Simulation summary

crystal; case; method; remark; result
In-Ga-O in the amorphous phase (In:Ga at. ratio 3:1); O atom (neighbours In at 2.06 Å (which has 5 O), In at 2.09 Å (6 O), In at 2.11 Å (5 O)), quenched sample no. 6, free of defects, convolved with a 1 eV broadening function, energies calibrated on the observed peak of ZnO; r²SCAN with half a core hole; "such values missed their lab check; a learned potential made the glass"; "O K-edge absorption onset at a cross section of 0.25 Mb 531.40 eV; center of mass of the O K-edge XAS spectrum between 528 and 548 eV 538.35 eV; energy of the 1st of 3 peaks in the oxygen K-edge X-ray absorption spectrum 533.6 eV; energy position of oxygen K-edge XANES peak 2 of 3 536.7 eV; E_peak (O K-edge absorption, peak 3 of 3) 539.0 eV"
Ga-Zn-O in the amorphous phase (Ga:Zn at. ratio 1:5); "O atom (neighbours Zn at 1.93 Å (which has 3 O), Zn at 1.97 Å (4 O), Zn at 2.01 Å (4 O), Zn at 2.02 Å (4 O); 2.79 Å from the defect) at an O vacancy (charge 0; the missing O was bonded to 5 Zn; nearest metals Zn at 1.9 Å, Zn at 2.0 Å, Zn at 2.1 Å, Zn at 2.4 Å and Zn at 2.6 Å), broadening = 1 eV, energy calibrated to expt. ZnO peak"; r²SCAN with half a core hole; "such values missed their lab check; a learned potential made the glass"; "O K-edge absorption onset at a cross section of 0.25 Mb 531.71 eV; center of mass of the O K-edge XAS spectrum between 528 and 548 eV 538.74 eV; energy of the 1st of 2 peaks in the oxygen K-edge X-ray absorption spectrum 536.2 eV; energy position of oxygen K-edge XANES peak 2 of 2 545.6 eV"
amorphous In-Ga-Zn oxide (In:Ga:Zn = 1:3:2); O atom (neighbours Ga at 1.86 Å (which has 4 O), Zn at 1.94 Å (4 O), In at 2.14 Å (5 O)), defect-free, quenched sample 5, 1 eV broadening, energy scale calibrated to ZnO's measured peak; LAK with a full core hole on r²SCAN geometries; "such values missed their lab check; a learned potential made the glass"; "O K-edge absorption onset at a cross section of 0.25 Mb 531.93 eV; center of mass of the O K-edge XAS spectrum between 528 and 548 eV 538.32 eV; energy of the 1st of 4 peaks in the oxygen K-edge X-ray absorption spectrum 533.4 eV; energy position of oxygen K-edge XANES peak 2 of 4 538.0 eV; E_peak (O K-edge absorption, peak 3 of 4) 543.9 eV; O K-edge NEXAFS peak position (4th of 4) 546.2 eV"
In-Ga-Zn oxide (amorphous, 2:3:1 metal atomic ratio); O atom (neighbours Ga at 1.81 Å (which has 4 O), In at 2.11 Å (6 O), In at 2.15 Å (5 O)), quenched sample no. 8, free of defects, convolved with a 1 eV broadening function, energies calibrated on the observed peak of ZnO; LAK with a full core hole on r²SCAN geometries; "such values missed their lab check; a learned potential made the glass"; "O K-edge absorption onset at a cross section of 0.25 Mb 532.13 eV; center of mass of the O K-edge XAS spectrum between 528 and 548 eV 538.25 eV; energy of the 1st of 3 peaks in the oxygen K-edge X-ray absorption spectrum 533.7 eV; energy position of oxygen K-edge XANES peak 2 of 3 538.3 eV; E_peak (O K-edge absorption, peak 3 of 3) 545.3 eV"
In-Ga-Zn oxide (amorphous, 1:1:4 metal atomic ratio); "O atom (neighbours Ga at 1.90 Å (which has 4 O), Ga at 1.91 Å (4 O), Zn at 1.95 Å (4 O), Zn at 2.27 Å (4 O); 1.59 Å from the defect) at an O vacancy (charge +2; the missing O was bonded to 1 In, 1 Ga and 2 Zn; nearest metals Zn at 2.1 Å, Zn at 2.3 Å, Ga at 2.3 Å, In at 2.6 Å and Ga at 2.9 Å), broadening = 1 eV, energy calibrated to expt. ZnO peak"; r²SCAN with half a core hole; "such values missed their lab check; a learned potential made the glass"; "O K-edge absorption onset at a cross section of 0.25 Mb 532.86 eV; center of mass of the O K-edge XAS spectrum between 528 and 548 eV 539.05 eV; energy of the 1st of 3 peaks in the oxygen K-edge X-ray absorption spectrum 536.3 eV; energy position of oxygen K-edge XANES peak 2 of 3 537.7 eV; E_peak (O K-edge absorption, peak 3 of 3) 544.5 eV"
In-Ga-Zn oxide (amorphous, 2:1:3 metal atomic ratio); O atom (neighbours Zn at 2.01 Å (which has 4 O), In at 2.19 Å (6 O), In at 2.21 Å (6 O), In at 2.23 Å (6 O)), quenched sample no. 1, free of defects, convolved with a 1 eV broadening function, energies calibrated on the observed peak of ZnO; r²SCAN with half a core hole; "such values missed their lab check; a learned potential made the glass"; "O K-edge absorption onset at a cross section of 0.25 Mb 531.64 eV; center of mass of the O K-edge XAS spectrum between 528 and 548 eV 538.23 eV; energy of the 1st of 3 peaks in the oxygen K-edge X-ray absorption spectrum 533.0 eV; energy position of oxygen K-edge XANES peak 2 of 3 535.4 eV; E_peak (O K-edge absorption, peak 3 of 3) 538.5 eV"
Ga-Zn-O in the amorphous phase (Ga:Zn at. ratio 1:2); "O atom (of a hydroxyl; neighbours Ga at 1.92 Å (which has 4 O), Zn at 2.08 Å (4 O), Zn at 2.22 Å (5 O); H at 0.970 Å; 0.97 Å from the defect) at interstitial H (charge +1; as a hydroxyl; nearest metals Ga at 2.4 Å, Zn at 2.5 Å, Zn at 2.6 Å, Ga at 2.8 Å and Zn at 3.1 Å), broadening = 1 eV, energy calibrated to expt. ZnO peak"; r²SCAN with half a core hole; "such values missed their lab check; a learned potential made the glass"; "O K-edge absorption onset at a cross section of 0.25 Mb 534.58 eV; center of mass of the O K-edge XAS spectrum between 528 and 548 eV 539.88 eV; O K-edge XAS peak position (only peak) 537.9 eV"
amorphous In-Zn oxide (In:Zn = 2:1); "O atom (neighbours In at 2.12 Å (which has 5 O), In at 2.18 Å (6 O), In at 2.22 Å (5 O), In at 2.23 Å (6 O); 2.38 Å from the defect) at an O vacancy (charge +2; the missing O was bonded to 3 In and 1 Zn; nearest metals Zn at 1.9 Å, In at 2.1 Å, In at 2.4 Å, In at 2.9 Å and In at 3.3 Å), 1 eV broadening, energy scale calibrated to ZnO's measured peak"; r²SCAN with a full core hole; "such values missed their lab check; a learned potential made the glass; includes a lasting rearrangement of the glass"; "O K-edge absorption onset at a cross section of 0.25 Mb 531.53 eV; center of mass of the O K-edge XAS spectrum between 528 and 548 eV 538.20 eV; energy of the 1st of 3 peaks in the oxygen K-edge X-ray absorption spectrum 533.4 eV; energy position of oxygen K-edge XANES peak 2 of 3 535.7 eV; E_peak (O K-edge absorption, peak 3 of 3) 538.4 eV"